FeNbO6Pb2 (No. 25), N(O) (next to 2 Nb), dopant: N, 8.33% by GGA-PBEsol (remark: not the ground state; doubtful: the moment doesn't fit the electron count, so bands are partly filled on this k-mesh) => net spin magnetisation per cell 8.198 μB, maximum spin magnetic moment on a single atom 3.101 μB